CuZr2N2S2 (P2/m)
functional: DFT-PBEsol
volume: 15 Å³/atom

Ta9W12SnBi intermetallic (I4/mmm)
functional: DFT-r2SCAN
volume: 18 Å³/atom

NiMo2O7 (nickel molybdenum oxide) (P-1)
functional: r2SCAN+U+rVV10
volume: 11 Å³/atom

AgScZrTiTe6 (P312)
functional: DFT-r2SCAN
volume: 30 Å³/atom

Ir8B8I (C2/m)
functional: DFT-r2SCAN
volume: 16 Å³/atom

Ni2Cu4Sn5 intermetallic (C2/c)
functional: DFT-r2SCAN
volume: 17 Å³/atom

Ba7Al2Bi intermetallic (Cmc21)
functional: DFT-r2SCAN
volume: 49 Å³/atom

Tl8HfTi3O20 (thallium hafnium titanium oxide) (Pm)
functional: DFT-HSE06
volume: 13 Å³/atom

Dy5Tc(BO3)6 (P-1)
functional: DFT-r2SCAN
volume: 11 Å³/atom

Ca2AuC8 (R-3m)
functional: DFT-r2SCAN
volume: 14 Å³/atom

Li2PbW3O12 (lithium lead tungsten oxide) (P2/c)
functional: r2SCAN+U
volume: 12 Å³/atom

BeMoO4 (P3121)
functional: DFT-r2SCAN
volume: 14 Å³/atom